Computed values

bare Co(0001) slab, F atom (in F4W; bonded to W, and to Co of the surface; one of 2 alike) of the adsorbed product of the step WF5* → WF4* + F* (earlier: WF6 dissociates at its bond to F), coverage = 1.19/nm2 | PBEsol ΔSCF on r2SCAN+rVV10 geometries (remark: its lab check passed, but had no case like this; the product may have lower forms) | BE(F 1s) relative to the Fermi edge with single-line experimental calibration 684.69 eV
fluorinated w-ZnO(10-10), 11.9 F nm⁻², surface F atom (bonded to Si of the adsorbate; 0.1 Å above the adsorbate-free surface's top heavy atom) beside reacted SiH2I2 (split into FH2ISi (with F from the slab, with no bond to the surface) and I (on Zn)), coverage = 0.75/nm2 | r2SCAN ΔSCF on r2SCAN+rVV10 geometries (remark: its lab check passed, but had no case like this; the surface is metastable, as it has a lower form; other products may be lower) | BE(F 1s) relative to E_vac of the surface prior to adsorption (single-line experimental calibration) 692.67 eV
clean GaN(10-10) surface, F atom (bonded to Mo; F-Mo 1.85 Å) of intact adsorbed MoF6, coverage = 1.01/nm2 | r2SCAN ΔSCF on r2SCAN+rVV10 geometries (remark: its lab check passed, but had no case like this; less sure, as electrons probably drifted into a level that the hole pulls down) | BE(F 1s) relative to E_vac of the surface prior to adsorption (single-line experimental calibration) 689.11 eV
(001) facet of monoclinic-phase HfO2, fluorinated to 7.6 bridging F per nm², F atom (bonded to Cl; F-Cl 1.66 Å) of intact adsorbed ClF3, coverage = 0.95/nm2 | HSE06 ΔSCF on r2SCAN+rVV10 geometries (remark: its lab check passed, but had no case like this; one of several forms of this termination; the surface is metastable, as it has a lower form; at best metastable, as a reacted form is lower; less sure, as electrons probably drifted into a level that the hole pulls down) | BE(F 1s) relative to E_vac of the surface prior to adsorption (single-line experimental calibration) 692.91 eV
dimerized (100) face of Si0.5Ge0.5, each dimer carrying OH on its silicon atom and H on its germanium atom, with the OH groups zigzagging from side to side along the row, F atom (in C4F6; bonded to C; F-C 1.39 Å; one of 3 alike) of reacted hexafluorobutadiene (inserted into a surface Ge-Si bond), coverage = 0.82/nm2 | PBEsol ΔSCF on r2SCAN+rVV10 geometries (remark: its lab check passed, but had no case like this; one random arrangement of the alloy; other products may be lower) | BE(F 1s) relative to E_vac of the surface prior to adsorption (single-line experimental calibration) 691.20 eV
bare Pd(111) slab, F atom (bonded to 3 Pd of the surface) of the adsorbed product of the step WF6 → WF5* + F*, coverage = 0.95/nm2 | RPBE ΔSCF on r2SCAN+rVV10 geometries (remark: its lab check passed, but had no case like this; the product may have lower forms) | BE(F 1s) relative to the Fermi edge with single-line experimental calibration 682.00 eV
bare amorphous Al2O3 substrate, F atom (in CF; bonded to C) of reacted CF2 (split into CF (on Al and O) and F (on Al)), coverage = 0.90/nm2 | HSE06 ΔSCF on r2SCAN+rVV10 geometries (remark: its lab check passed, but had no case like this; one small patch, and a learned potential made the glass; other products may be lower) | BE(F 1s) relative to E_vac of the surface prior to adsorption (single-line experimental calibration) 693.32 eV
AlN(10-10) surface with every topmost Al capped by one NH2 and every topmost N by one H, F atom (bonded to W; one of 6 alike) of intact adsorbed WF6, coverage = 1.08/nm2 | PBEsol ΔSCF on r2SCAN+rVV10 geometries (remark: its lab check passed, but had no case like this; at best metastable, as a reacted form is lower; a bond of the surface opens) | BE(F 1s) relative to E_vac of the surface prior to adsorption (single-line experimental calibration) 688.37 eV
bare Mo(110), F atom (bonded to Si) of intact adsorbed SiF2, coverage 0.89 per nm² | RPBE ΔSCF on r2SCAN+rVV10 geometries (remark: its lab check passed, but had no case like this) | BE(F 1s) relative to the Fermi edge with single-line experimental calibration 685.36 eV
bare TiN(100), F atom (in FS; bonded to S) of reacted SF4 (split into FS (on Ti) and 3 × F (on Ti)), coverage 0.86 per nm² | r2SCAN ΔSCF on r2SCAN+rVV10 geometries (remark: its lab check passed, but had no case like this; other products may be lower) | BE(F 1s) relative to the Fermi edge with single-line experimental calibration 684.65 eV
β-Ga2O3 (010) surface without adsorbates, F atom (in C4F5; bonded to C; F-C 1.30 Å) of reacted hexafluorobutadiene (split into F (on Ga) and C4F5 (on Ga and O)), coverage = 0.73/nm2 | r2SCAN ΔSCF on r2SCAN+rVV10 geometries (remark: its lab check passed, but had no case like this; the surface is metastable, as it has a lower form; other products may be lower) | BE(F 1s) relative to E_vac of the surface prior to adsorption (single-line experimental calibration) 693.31 eV
hydroxyl-covered monoclinic ZrO2(-111) with a bridging OH density of 4.5 × 10¹⁴ cm⁻², F atom (bonded to Si) of intact adsorbed SiF4, coverage = 0.75/nm2 | r2SCAN ΔSCF on r2SCAN+rVV10 geometries (remark: its lab check passed, but had no case like this; a bond of the surface opens) | BE(F 1s) relative to E_vac of the surface prior to adsorption (single-line experimental calibration) 690.10 eV